Calculations on the Ru (101̄2) GB with V_Ru (loose site) with r2SCAN (our DFT code, on a learned potential's structure, mesh ang: 32) yield a mean segregation energy ΔE_seg per point defect of -0.42 eV. Calculations on a Σ7(123) grain boundary in Mo with a vacancy at the compressed site (2× supercell) with r2SCAN (our DFT code, on a learned potential's structure, mesh ang: 32) yield a mean segregation energy ΔE_seg per point defect of -1.72 eV and a grain-boundary energy γGB of 2.701 J/m2. Calculations on a (20-23) grain boundary in Ru with O in hole 1 and O in hole 3 with DFT-r2SCAN yield a mean segregation energy ΔE_seg per point defect of -1.66 eV and an excess free volume of 0.844 Å. With HSE06 (our DFT code, on a learned potential's structure, mesh ang: 32), we obtain for a Σ3(112) grain boundary in Cu with S for its roomy atom a mean segregation energy ΔE_seg per point defect of -0.1 eV. With r2SCAN (VASP, on a learned potential's structure, mesh ang: 32), we obtain for the P-doped Ir Σ11(113) GB (tight substitutional site) a mean segregation energy ΔE_seg per point defect of -1.48 eV. Calculations on the Rh Σ19(331) GB with O_i at site 1 with HSE06 (VASP, on a learned potential's structure, coarse mesh) yield a mean segregation energy ΔE_seg per point defect of -1.20 eV. Calculations on a Σ = 7 (123) iridium grain boundary with one chlorine solute atom on its most confined substitutional site with r2SCAN (our DFT code, on a learned potential's structure, mesh ang: 32) yield a mean segregation energy ΔE_seg per point defect of -1.85 eV and a grain-boundary energy γGB of 0.47 J/m2. Calculations on the Ru (101̄2) grain boundary with S at interstitial site 2 with r2SCAN (our DFT code, on a learned potential's structure, coarse mesh) yield a mean segregation energy ΔE_seg per point defect of -1.54 eV. Calculations on a Σ5(310) CSL boundary in Mo decorated with O at interstice no. 1 with r2SCAN (VASP, on a learned potential's structure, cutoff ev: 450, mesh ang: 32, semicore: True) yield a mean segregation energy ΔE_seg per point defect of -1.78 eV. With r2SCAN (our DFT code, on a learned potential's structure, grain ang: 15, mesh ang: 24, relaxed ang: 11), we obtain for a Σ3(112) boundary in tungsten (3-fold cell) with F segregated to interstitial site 1, Si to interstitial site 3 and S to the tight substitutional site a mean segregation energy ΔE_seg per point defect of -0.3 eV. Calculations on a Σ13(134) grain boundary in Mo with O at interstitial site 3, C at the roomy substitutional site and a vacancy at the tight site with PET-MAD (a learned potential, grain ang: 13, relaxed ang: 8) yield a mean segregation energy ΔE_seg per point defect of -1.40 eV, a grain-boundary energy γGB of 0.76 J/m2 and an excess free volume of 1.14 Å. With r2SCAN (VASP, on a learned potential's structure, cutoff ev: 450, mesh ang: 32), we obtain for a Σ5(310) CSL boundary in Cu decorated with C at interstice no. 1 a mean segregation energy ΔE_seg per point defect of -0.6 eV and a grain-boundary energy γGB of 0.49 J/m2. Calculations on Cu Σ3(111) with O_Cu at the tight GB site (7× cell) with r2SCAN (our DFT code, on a learned potential's structure, grain ang: 15, mesh ang: 50, relaxed ang: 10) yield a mean segregation energy ΔE_seg per point defect of 0.22 eV and a grain-boundary energy γGB of 0.12 J/m2. With HSE06 (our DFT code, on a learned potential's structure, mesh ang: 24), we obtain for a Σ3(112) W grain boundary co-doped with H at interstitial position 1 and Si on the large-volume W site (3-fold cell) a mean segregation energy ΔE_seg per point defect of -0.3 eV and a grain-boundary energy γGB of 0.74 J/m2. Calculations on a (100) twist grain boundary (Σ = 5) in copper with a monovacancy on the large-volume site with HSE06 (our DFT code, on a learned potential's structure, mesh ang: 32) yield a mean segregation energy ΔE_seg per point defect of -0.8 eV and a grain-boundary energy γGB of 0.912 J/m2. Calculations on a (101̄3) grain boundary in ruthenium where C atoms occupy voids 1 and 3 and O occupies void 2 with LDA (VASP, on a learned potential's structure, mesh ang: 32) yield a mean segregation energy ΔE_seg per point defect of -0.84 eV. With DFT-r2SCAN, we obtain for a Σ9(114) grain boundary in Mo with S in hole 1 and C in hole 3 and S for its tight atom a mean segregation energy ΔE_seg per point defect of -2.16 eV, an excess free volume of 1.57 Å and an area-specific resistance (ASR) of 1.704 fΩ m². Calculations on a Σ5 twist (100) grain boundary in Co with F in hole 3 and N for its roomy atom and B for its tight atom with DFT-r2SCAN yield a mean segregation energy ΔE_seg per point defect of -1.29 eV, a grain-boundary energy γGB of -0.78 J/m2, an excess free volume of 0.963 Å and an area-specific resistance (ASR) of 1.217 fΩ m². Calculations on the Rh Σ5(210) GB with interstitial P (site 1) and a vacancy (expanded site) with DFT-r2SCAN yield a mean segregation energy ΔE_seg per point defect of -1.47 eV, an excess free volume of 1.63 Å and an area-specific resistance (ASR) of 0.752 fΩ m². With DFT-r2SCAN, we obtain for a Σ13(510) molybdenum grain boundary with sulfur replacing the host atom at the large-volume site a mean segregation energy ΔE_seg per point defect of -1.01 eV and an excess free volume of 1.09 Å. With r2SCAN (our DFT code, on a learned potential's structure, mesh ang: 48), we obtain for the nitrogen-decorated Σ11(113) boundary in rhodium (interstitial site no. 1, supercell of 2 base cells) a mean segregation energy ΔE_seg per point defect of -0.35 eV. Calculations on a Σ7(123) grain boundary in W with B at interstitial site 1 with DFT-r2SCAN yield a mean segregation energy ΔE_seg per point defect of -3.48 eV, a grain-boundary energy γGB of -0.43 J/m2 and an excess free volume of 0.503 Å. With LDA (VASP, mesh ang: 32), we obtain for a Σ11(113) grain boundary in Co with P for its tight atom a mean segregation energy ΔE_seg per point defect of 0.0300 eV. With DFT-r2SCAN, we obtain for the Co Σ27(115) GB with C segregated to the small-volume substitutional site a mean segregation energy ΔE_seg per point defect of -0.83 eV and an excess free volume of 0.347 Å. With r2SCAN (VASP, on a learned potential's structure, cutoff ev: 450, mesh ang: 32), we obtain for a Σ5(210) grain boundary in Cu (second structure) with C at interstitial site 2 and O substituted at the loose site a mean segregation energy ΔE_seg per point defect of -0.79 eV and a grain-boundary energy γGB of 0.21 J/m2. Calculations on a Σ9(221) grain boundary in Ir with its roomy atom taken out with r2SCAN (VASP, on a learned potential's structure, cutoff ev: 450, mesh ang: 32) yield a mean segregation energy ΔE_seg per point defect of -1.30 eV and a grain-boundary energy γGB of 1.50 J/m2. Calculations on the Si-doped Co Σ11(113) GB (tight substitutional site) with PET-OMATPES (a learned potential) yield a mean segregation energy ΔE_seg per point defect of 0 eV, a grain-boundary energy γGB of 0.59 J/m2 and an excess free volume of 1.04 Å. Calculations on the Cu Σ3(110) twist GB co-doped with C and S on the large- and small-volume substitutional sites, respectively with DFT-r2SCAN yield a mean segregation energy ΔE_seg per point defect of -0.64 eV, a grain-boundary energy γGB of 0.0700 J/m2, an excess free volume of 1.03 Å and an area-specific resistance (ASR) of 0.991 fΩ m². Calculations on the W Σ3(111) GB, configuration 2, with a tight-site vacancy with r2SCAN (our DFT code, on a learned potential's structure, mesh ang: 32) yield a mean segregation energy ΔE_seg per point defect of -4.21 eV. With PET-MAD (a learned potential), we obtain for a Σ27(115) copper grain boundary with oxygen segregated to interstitial position 2 and sulfur to the spacious substitutional position a mean segregation energy ΔE_seg per point defect of -0.1 eV and an excess free volume of 1.68 Å. Calculations on the H-decorated Σ11(113) boundary in Ir (interstitial position 1) with r2SCAN (our DFT code, on a learned potential's structure, mesh ang: 32) yield a mean segregation energy ΔE_seg per point defect of -0.39 eV and a grain-boundary energy γGB of 0.0900 J/m2. Calculations on the O-decorated Σ11(113) boundary in Ir (interstitial position 1) with r2SCAN (our DFT code, on a learned potential's structure, mesh ang: 24) yield a mean segregation energy ΔE_seg per point defect of -1.73 eV and a grain-boundary energy γGB of -1.67 J/m2.